Simulation summary

| crystal | system | theory | remark | result |
|---|---|---|---|---|
| F(ads) on Ir(211) predosed with F to 12.8 atoms per nm² | in-plane cell area 1.09 nm² | rev-vdW-DF2 | - | q$_{Bader}$(ads) -0.46 e; work-function difference between the surface with and without the adsorbate 0.70 eV; harmonic ν$_{max}$ of the adsorbate 561 cm-1 |
| CH3 adsorbed on Al/Ni-terminated NiAl(110) precovered with 3.0 (EtCp) per nm² | 1.64 nm² cell | rev-vdW-DF2 | - | q$_{Bader}$(ads) -0.55 e; work-function difference between the surface with and without the adsorbate 0.06 eV; harmonic ν$_{max}$ of the adsorbate 2990 cm-1 |
| HI on MeCp-covered Rh(111) (MeCp coverage 1.9 nm⁻²) | in-plane cell area 1.57 nm² | rev-vdW-DF2 | a bond is so stretched that an adsorbate may be little more than its pieces; includes a transfer of charge that depends on the cell, and is probably overstated | q$_{Bader}$(ads) -0.43 e; work-function difference between the surface with and without the adsorbate 0.78 eV; harmonic ν$_{max}$ of the adsorbate 1216 cm-1 |
| NH$_{2}$* on Si-terminated tetragonal WSi$_{2}$(112) precovered with 14.5 Si*/nm² | in-plane cell area 1.24 nm² | rev-vdW-DF2 | the search may have missed a lower arrangement of the layer | q$_{Bader}$(ads) -0.74 e; work-function difference between the surface with and without the adsorbate -0.34 eV; harmonic ν$_{max}$ of the adsorbate 3539 cm-1 |
| Si$_{2}$Cl$_{6}$ adsorbed on the F-precovered (12.1 nm⁻²), Si-terminated (112) surface of tetragonal MoSi$_{2}$ | in-plane cell area 1.24 nm² | rev-vdW-DF2 | the surface itself rearranges; may include a further rebuilding of the surface | q$_{Bader}$(ads) 0.06 e; work-function difference between the surface with and without the adsorbate -0.33 eV; harmonic ν$_{max}$ of the adsorbate 587 cm-1 |
| Pt(CH$_{3}$)$_{2}$(CO)$_{2}$ adsorbed on a PtSi(011) slab (axes b < a < c), Si-terminated and precovered with 15.8 Si per nm² | in-plane cell area 1.58 nm² | rev-vdW-DF2 | the surface itself rearranges; the search may have missed a lower arrangement of the layer | q$_{Bader}$(ads) -0.25 e; work-function difference between the surface with and without the adsorbate -0.06 eV; harmonic ν$_{max}$ of the adsorbate 3035 cm-1 |
| AlH(CH$_{3}$) adsorbed on an aluminum-terminated Al$_{3}$Ti(110) slab precovered with 15.0 fluorine atoms per nm² | in-plane cell area 1.4 nm² | rev-vdW-DF2 | the surface itself rearranges; the layer has a lower arrangement that the search missed; may include a further rebuilding of the surface | q$_{Bader}$(ads) 0.93 e; work-function difference between the surface with and without the adsorbate -0.06 eV; harmonic ν$_{max}$ of the adsorbate 3006 cm-1 |
| Cu(dmap)2 adsorbed on Al-terminated θ-CuAl2(001) precovered with 2.7 CH3CH(CH2)CH3 per nm² | 1.83 nm² cell, dmap: 1-dimethylamino-2-propoxide | rev-vdW-DF2 | the surface itself rearranges; the layer rearranges into a higher form than its reference, and a lower one may exist; the search may have missed a lower arrangement of the layer | q$_{Bader}$(ads) -1.97 e; work-function difference between the surface with and without the adsorbate -0.90 eV; harmonic ν$_{max}$ of the adsorbate 3080 cm-1 |
| Si* on Ni-terminated delta-Ni$_{2}$Si(100), axes b < a < c, pre-covered by 2.9 PF$_{3}$*/nm² | in-plane cell area 1.05 nm² | rev-vdW-DF2 | - | q$_{Bader}$(ads) 0.27 e; work-function difference between the surface with and without the adsorbate 0.00 eV; harmonic ν$_{max}$ of the adsorbate 249 cm-1 |
| SiHI$_{2}$ on dmap-precovered Ni/Si-terminated NiSi(111) (1.9 dmap/nm²) | 1.54 nm² cell, dmap: 1-dimethylamino-2-propoxide | rev-vdW-DF2 | the layer has a lower arrangement that the search missed | q$_{Bader}$(ads) -0.43 e; work-function difference between the surface with and without the adsorbate 0.59 eV; harmonic ν$_{max}$ of the adsorbate 2120 cm-1 |
| Al(CH$_{3}$)$_{2}$ClI on Al-terminated ZrAl$_{3}$(110) with the ZrAl₃-type (D0₂₃) structure | - | rev-vdW-DF2 | - | q$_{Bader}$(ads) -0.86 e; adsorption-induced work function shift Δφ for a surface area of 1.47 nm² per adsorbate 0.12 eV; harmonic ν$_{max}$ of the adsorbate 3017 cm-1 |
| atomic Cl on mixed-terminated (Co/Si) CoSi(100) precovered with 6.8 CH$_{3}$ species per nm² | in-plane cell area 1.17 nm² | rev-vdW-DF2 | - | q$_{Bader}$(ads) -0.55 e; work-function difference between the surface with and without the adsorbate 0.37 eV; harmonic ν$_{max}$ of the adsorbate 252 cm-1 |
| H(ads) on Ru(10$\bar{1}$5) predosed with H to 11.8 atoms per nm² | in-plane cell area 1.69 nm² | rev-vdW-DF2 | - | q$_{Bader}$(ads) -0.15 e; work-function difference between the surface with and without the adsorbate -0.13 eV; harmonic ν$_{max}$ of the adsorbate 1483 cm-1 |
| Ni(CH$_{2}$CHCH$_{2}$)$_{2}$ adsorbed on a silicon-terminated NiSi$_{2}$(111) slab precovered with 5.2 iodine atoms per nm² | in-plane cell area 1.15 nm² | rev-vdW-DF2 | - | q$_{Bader}$(ads) -1.12 e; work-function difference between the surface with and without the adsorbate -0.46 eV; harmonic ν$_{max}$ of the adsorbate 3135 cm-1 |
| Co/Si-terminated CoSi$_{2}$(110) with adsorbed CH$_{3}$NHCH$_{2}$ | - | rev-vdW-DF2 | - | q$_{Bader}$(ads) -0.68 e; adsorption-induced work function shift Δφ for a surface area of 1.21 nm² per adsorbate -0.82 eV; harmonic ν$_{max}$ of the adsorbate 3170 cm-1 |
| Ru(acac)2(CO)2 adsorbed on Al-terminated RuAl(100) precovered with 2.5 CH3 per nm² | 1.61 nm² cell, acac: acetylacetonate | rev-vdW-DF2 | - | q$_{Bader}$(ads) -3.35 e; work-function difference between the surface with and without the adsorbate 0.18 eV; harmonic ν$_{max}$ of the adsorbate 3079 cm-1 |
| Pt(cyclo[CH$_{2}$CH$_{2}$CHCHCH$_{2}$CHCHCH])/Pt(111) | - | rev-vdW-DF2 | - | q$_{Bader}$(ads) 0.36 e; adsorption-induced work function shift Δφ for a surface area of 1.29 nm² per adsorbate -1.38 eV; harmonic ν$_{max}$ of the adsorbate 3036 cm-1 |
| adsorbed nitrogen atom on a molybdenum (110) surface already carrying 2.3 cyclopentadienyl ligands per square nanometer | in-plane cell area 1.75 nm² | rev-vdW-DF2 | - | q$_{Bader}$(ads) -1.23 e; work-function difference between the surface with and without the adsorbate 0.15 eV; harmonic ν$_{max}$ of the adsorbate 566 cm-1 |
| HNMe2 adsorbed on bare β-Si3N4(10-10) | adsorbed without dissociation, 0.76/nm² | r²SCAN+rVV10 | a bond of the surface opens | total Bader charge summed over the adsorbate atoms, net of nuclear charge 0.06 e; adsorption-induced vacuum level shift -1.47 eV |
| CH$_{4}$/Al$_{3}$Sc(111) adsorption system (Al/Sc-terminated, 8.6 CH$_{3}$/nm² preadsorbed) | in-plane cell area 1.16 nm² | rev-vdW-DF2 | - | q$_{Bader}$(ads) -0.02 e; work-function difference between the surface with and without the adsorbate -0.04 eV; harmonic ν$_{max}$ of the adsorbate 3054 cm-1 |
| Ni(PF3)2 adsorbed on Al-terminated Ni2Al3(10-11) | - | rev-vdW-DF2 | - | q$_{Bader}$(ads) -2.10 e; adsorption-induced work function shift Δφ for a surface area of 1.21 nm² per adsorbate 0.76 eV; harmonic ν$_{max}$ of the adsorbate 828 cm-1 |
| SiH$_{2}$CH$_{3}$ adsorbate on the silicon-terminated (10$\bar{1}$2) face of NbSi$_{2}$ already covered by 13.7 additional silicon atoms per square nanometer | in-plane cell area 1.53 nm² | rev-vdW-DF2 | the layer has a lower arrangement that the search missed | q$_{Bader}$(ads) 0.16 e; work-function difference between the surface with and without the adsorbate -0.23 eV; harmonic ν$_{max}$ of the adsorbate 3020 cm-1 |
| CH2CCH adsorbed on Al/Rh-terminated RhAl(110) precovered with 5.9 Al(CH3) per nm² | 1.01 nm² cell | rev-vdW-DF2 | an adsorbed state may be short-lived | q$_{Bader}$(ads) -1.05 e; work-function difference between the surface with and without the adsorbate -0.17 eV; harmonic ν$_{max}$ of the adsorbate 3117 cm-1 |
| CF$_{2}$ on Ge(100)-(2×1) bearing a SH–H pair on every dimer in the same-side (non-alternating) arrangement along the row | adsorbed without dissociation, 0.78/nm² | r²SCAN+rVV10 | at best metastable, as a reacted form is lower in r2SCAN+rVV10 | total Bader charge summed over the adsorbate atoms, net of nuclear charge -0.07 e; adsorption-induced vacuum level shift -0.01 eV |
| atomic N adsorbed on AlN(10-10), with one OH on each top Al and one H on each top N | 1.08 adsorbates per nm² | r²SCAN+rVV10 | the surface is metastable, as it has a lower form; a bond of the surface opens | total Bader charge summed over the adsorbate atoms, net of nuclear charge -1.50 e; adsorption-induced vacuum level shift -0.01 eV; modulus of the adsorbate's Hirshfeld-projected spin magnetic moment 0.21 μB |
| CO on TiN(111) covered by a full layer of F at the positions the next N atoms would take | adsorbed without dissociation, 1.08/nm² | r²SCAN+rVV10 | an idealized termination; a bond of the surface opens | total Bader charge summed over the adsorbate atoms, net of nuclear charge -1.35 e; ΔΦ$_{ads}$ 0.70 eV |
| tBuNH2 adsorbed on Si(111), with one H on each top Si atom | adsorbed without dissociation, 0.87/nm² | r²SCAN+rVV10 | - | total Bader charge summed over the adsorbate atoms, net of nuclear charge 0.00 e; adsorption-induced vacuum level shift -0.33 eV |
| ZrCp(NMe2)3 adsorbed on amorphous HfO2 with 6.7 F per nm² | coverage 0.84 per nm², intact | r²SCAN+rVV10 | one small patch, and a learned potential made the glass; the surface is metastable, as it has a lower form | total Bader charge summed over the adsorbate atoms, net of nuclear charge 0.20 e; adsorption-induced vacuum level shift -1.35 eV |
| SiHI2 adsorbed on Si-terminated MnP-type RhSi(011) (axes b < a < c) precovered with 10.1 F per nm² | 1.58 nm² cell | rev-vdW-DF2 | the surface itself rearranges; the layer rearranges into a lower form than its reference; the layer has a lower arrangement that the search missed; may include a further rebuilding of the surface | q$_{Bader}$(ads) 0.71 e; work-function difference between the surface with and without the adsorbate -0.71 eV; harmonic ν$_{max}$ of the adsorbate 1733 cm-1 |
| Ru(EtCp)2 adsorbed on bare MgO(100) | adsorbed without dissociation, 0.71/nm² | r²SCAN+rVV10 | - | total Bader charge summed over the adsorbate atoms, net of nuclear charge -0.11 e; adsorption-induced vacuum level shift -0.14 eV |
| HfCp(NMe2)3 adsorbed on fluorinated rutile SnO2(110), with 4.7 terminal F and 4.7 bridging F per nm² | coverage 0.78 per nm², intact | r²SCAN+rVV10 | the gap nearly closes, so it's sensitive to the cell and method; at best metastable, as a reacted form is lower in r2SCAN+rVV10 | total Bader charge summed over the adsorbate atoms, net of nuclear charge 0.97 e; adsorption-induced vacuum level shift -3.87 eV; modulus of the adsorbate's Hirshfeld-projected spin magnetic moment 0.97 μB |
| adsorbed Ti(CH$_{3}$)Cl$_{3}$ on the Al-terminated γ-phase TiAl(110) slab with a preadsorbed Cl coverage of 8.8 nm⁻² | in-plane cell area 1.37 nm² | rev-vdW-DF2 | the surface itself rearranges; the layer rearranges into a lower form than its reference; an adsorbed state may be short-lived; the search may have missed a lower arrangement of the layer; may include a further rebuilding of the surface; the layer is metastable | q$_{Bader}$(ads) -0.04 e; work-function difference between the surface with and without the adsorbate -0.10 eV; harmonic ν$_{max}$ of the adsorbate 3014 cm-1 |